First-principles data

When CuInSe2 in No. 160 is calculated with GGA-PBE, the DOS within ~0.2 eV of EF is 0.172 states/eV per atom and the Fermi velocity averaged over the Fermi surface is 2.865 10⁵ m/s.